Formula  Case  Method  Remark  Result
a parallel bilayer of SnSe2 in AbC AbC stacking  sites lettered from the bottom, anions in capitals  rev-vdW-DF2  not checked against measurements  interlayer shear phonon frequency with the layers treated as rigid 19.2 cm^-1; layer-breathing mode (LBM) frequency for rigid layers 26.3 cm^-1
t-Hf0.75Zr0.25O2:La (P42/nmc) with 12.5% La on the cation sublattice and 3.12% charge-compensating V_O on the O sublattice  σ = 0, single SQS configuration, Hf21Zr7La4O62  r2SCAN+rVV10  not checked against measurements; the tetragonal cell is distorted, and is tetragonal only on average; nearer to cubic than to tetragonal  minimum pseudocubic lattice parameter 5.146 angstrom; bpc (apc ≤ bpc ≤ cpc) 5.161 angstrom; largest pseudocubic lattice parameter 5.166 angstrom
gaseous formaldehyde (HCHO)  O atom (bonded to C), free molecule  RPBE ΔSCF on r2SCAN+rVV10 geometries  -  vacuum-referenced O 1s core-level binding energy calibrated against one experimental peak 539.46 eV; O 1s binding energy shift relative to O bonded to 2 H in gas-phase H2O -0.44 eV
adsorbed Cl atom on Si-terminated t-WSi2(112)  -  r2SCAN+rVV10//rev-vdW-DF2  the same calculation in rev-vdW-DF2 missed its lab check  surface binding energy of the adsorbate, Eb (negative if bound) -3.93 eV; ΔEf [HCl(g)/H2(g) reference] -1.66 eV